{"compound": "TiVMnFe", "space_group": "P4mm", "method": "DFT-PBE", "Fermi velocity averaged over the Fermi surface [10⁵ m/s]": 3.663}
{"compound": "GeSi₂", "space_group": "No. 119", "system": "-2% uniaxial deformation along [001]", "method": "DFT-PBEsol", "calculated minimum vertical band gap [eV]": 0.277}
{"compound": "V2WTa", "space_group": "Fm-3m", "method": "DFT-PBE", "C44 [GPa]": 46.90, "Poisson's ratio ν_H in the Hill approximation": 0.379, "longitudinal sound velocity v_l (polycrystalline) [km/s]": 4.778, "isotropic aggregate V_S [km/s]": 2.110, "Debye temperature from elastic constants [K]": 285.8}
{"compound": "SnHfSi₂O₈", "space_group": "No. 119", "method": "DFT-PBEsol", "hole conductivity effective mass (directional harmonic mean) [m_0]": 2.212}
{"compound": "W₅HfN₆", "space_group": "No. 162", "method": "DFT-PBE", "cell parameter a [Å]": 4.990, "c lattice constant [Å]": 5.820, "mass per unit volume [g/cc]": 15.63, "mean nearest-neighbour distance [Å]": 2.199}
{"compound": "TiHfCaSrO₆", "space_group": "No. 216", "method": "DFT-PBE", "average volume per atom [Å³ per atom]": 13.0}
{"compound": "Ti₄Hf₃N₇", "space_group": "No. 166", "system": "pressurized to 4 GPa", "method": "SCAN", "DOS within ~0.4 eV of E_F [states/eV per atom]": 0.355}
{"compound": "Zr₁₀AlSi₆Sn", "space_group": "No. 162", "method": "vdW-DF-cx", "DOS within ~0.4 eV of E_F [states/eV per atom]": 0.608}